Q: What does binary-encounter-Bethe (BEB) theory on G0W0 levels//ωB97X-D3(BJ) give for gaseous AlH2(hmds) (name: (bis(trimethylsilyl)amido)dihydridoaluminium) (remark: not checked against measurements)?
A: The total electron-impact ionization cross section at 70 eV is 32.1 Å², the total electron-impact ionization cross section at 100 eV is 30.6 Å², the total electron-impact ionization cross section at 200 eV is 23.5 Å², the total electron-impact ionization cross section at 500 eV is 13.4 Å² and the total electron-impact ionization cross section at 1000 eV is 8.04 Å².

Q: What does binary-encounter-Bethe (BEB) theory on G0W0 levels//ωB97X-D3(BJ) give for gaseous Ti(OEt)4 (name: tetraethoxotitanium) (remark: not checked against measurements)?
A: The total electron-impact ionization cross section at 70 eV is 34.7 Å², the total electron-impact ionization cross section at 100 eV is 34.3 Å², the total electron-impact ionization cross section at 200 eV is 27.9 Å², the total electron-impact ionization cross section at 500 eV is 16.7 Å² and the total electron-impact ionization cross section at 1000 eV is 10.2 Å².

Task: estimate the binary-encounter-Bethe (BEB) theory on Hartree-Fock orbitals with an ωB97M-V threshold result for gaseous SePhCl (name: chloro(phenyl)selenium) (remark: not checked against measurements).
Answer: total electron-impact ionization cross section at 70 eV 19.4 Å², total electron-impact ionization cross section at 100 eV 18.6 Å², total electron-impact ionization cross section at 200 eV 14.5 Å², total electron-impact ionization cross section at 500 eV 8.35 Å² and total electron-impact ionization cross section at 1000 eV 5.03 Å²

Q: What does binary-encounter-Bethe (BEB) theory on G0W0 levels//ωB97X-D3(BJ) give for gaseous IrI4 (name: iridium tetraiodide) (remark: not checked against measurements)?
A: The total electron-impact ionization cross section at 70 eV is 28.5 Å², the total electron-impact ionization cross section at 100 eV is 26.2 Å², the total electron-impact ionization cross section at 200 eV is 19.3 Å², the total electron-impact ionization cross section at 500 eV is 10.7 Å² and the total electron-impact ionization cross section at 1000 eV is 6.35 Å².

Task: estimate the binary-encounter-Bethe (BEB) theory on G0W0 levels//ωB97X-D3(BJ) result for gaseous Sc(vinyl)3 (name: trivinylscandium) (remark: not checked against measurements).
Answer: total electron-impact ionization cross section at 70 eV 20.2 Å², total electron-impact ionization cross section at 100 eV 19.4 Å², total electron-impact ionization cross section at 200 eV 15.2 Å², total electron-impact ionization cross section at 500 eV 8.80 Å² and total electron-impact ionization cross section at 1000 eV 5.32 Å²

Task: estimate the binary-encounter-Bethe (BEB) theory on G0W0 levels//ωB97X-D3(BJ) result for gaseous SiCl2(SMe2) (name: dichloro(dimethyl sulfide)silicon) (remark: not checked against measurements).
Answer: total electron-impact ionization cross section at 70 eV 20.9 Å², total electron-impact ionization cross section at 100 eV 19.7 Å², total electron-impact ionization cross section at 200 eV 14.9 Å², total electron-impact ionization cross section at 500 eV 8.44 Å² and total electron-impact ionization cross section at 1000 eV 5.03 Å²

Q: What does binary-encounter-Bethe (BEB) theory on G0W0 levels//ωB97X-D3(BJ) give for gaseous GaCl2(StBu) (name: (tert-butanethiolato)dichlorogallium) (remark: not checked against measurements)?
A: The total electron-impact ionization cross section at 70 eV is 24.4 Å², the total electron-impact ionization cross section at 100 eV is 23.5 Å², the total electron-impact ionization cross section at 200 eV is 18.5 Å², the total electron-impact ionization cross section at 500 eV is 10.9 Å² and the total electron-impact ionization cross section at 1000 eV is 6.70 Å².

Q: What does binary-encounter-Bethe (BEB) theory on G0W0 levels//ωB97X-D3(BJ) give for gaseous Nb(NtBu)Br2 (name: dibromo(tert-butylimido)niobium) (remark: not checked against measurements)?
A: The total electron-impact ionization cross section at 70 eV is 27.2 Å², the total electron-impact ionization cross section at 100 eV is 26.0 Å², the total electron-impact ionization cross section at 200 eV is 20.1 Å², the total electron-impact ionization cross section at 500 eV is 11.6 Å² and the total electron-impact ionization cross section at 1000 eV is 6.95 Å².

Task: estimate the binary-encounter-Bethe (BEB) theory on G0W0 levels//ωB97X-D3(BJ) result for gaseous PtCl2(cod) (name: dichloro(1,5-cyclooctadiene)platinum) (remark: not checked against measurements).
Answer: total electron-impact ionization cross section at 70 eV 34.8 Å², total electron-impact ionization cross section at 100 eV 33.6 Å², total electron-impact ionization cross section at 200 eV 26.4 Å², total electron-impact ionization cross section at 500 eV 15.4 Å² and total electron-impact ionization cross section at 1000 eV 9.28 Å²

Q: What does binary-encounter-Bethe (BEB) theory on G0W0 levels//ωB97X-D3(BJ) give for gaseous CoCl2(PMe3) (name: dichloro(trimethylphosphine)cobalt) (remark: not checked against measurements)?
A: The total electron-impact ionization cross section at 70 eV is 22.5 Å², the total electron-impact ionization cross section at 100 eV is 22.1 Å², the total electron-impact ionization cross section at 200 eV is 18.0 Å², the total electron-impact ionization cross section at 500 eV is 10.8 Å² and the total electron-impact ionization cross section at 1000 eV is 6.64 Å².